{"compound": "Ag1 Cd2 Ga1 Te4", "space_group": "I-42m, no. 121", "system": "neutral silver monovacancy (V_Ag), Ag-rich", "method": "r²SCAN+rVV10", "defect formation enthalpy ΔHf [eV]": 0.67}
{"compound": "Ag1 In1 Te3 Zn1", "space_group": "C222_1, no. 20", "system": "neutral silver monovacancy (V_Ag), Ag-rich", "method": "r²SCAN+rVV10", "defect formation enthalpy ΔHf [eV]": 0.50}
{"compound": "Ga2 N4 Sn1 Zn1", "space_group": "I-42m, no. 121", "system": "neutral nitrogen monovacancy (V_N), N-rich", "method": "r²SCAN", "defect formation enthalpy ΔHf [eV]": 1.92}
{"compound": "CuCdAlTe3", "space_group": "C2221", "system": "neutral Te vacancy, Te-rich", "method": "r²SCAN+rVV10", "defect formation enthalpy ΔHf [eV]": 2.73}
{"compound": "ordered Mg0.8Cd0.2Se", "space_group": "P3m1, no. 156", "system": "neutral selenium monovacancy (V_Se), Se-rich", "method": "r²SCAN+rVV10", "defect formation enthalpy ΔHf [eV]": 2.87}
{"compound": "Cu1 O2 Ti4", "space_group": "Cmcm, no. 63", "system": "neutral oxygen monovacancy (V_O), O-rich", "method": "r²SCAN", "defect formation enthalpy ΔHf [eV]": 5.61}
{"compound": "Ga2 O4 Zn1", "space_group": "R-3, no. 148", "system": "neutral oxygen monovacancy (V_O), O-rich", "method": "r²SCAN", "defect formation enthalpy ΔHf [eV]": 4.36}
{"compound": "Ca2 In1 N1", "space_group": "Cmcm, no. 63", "system": "neutral indium monovacancy (V_In), In-rich", "method": "GGA-PBEsol", "defect formation enthalpy ΔHf [eV]": 1.28}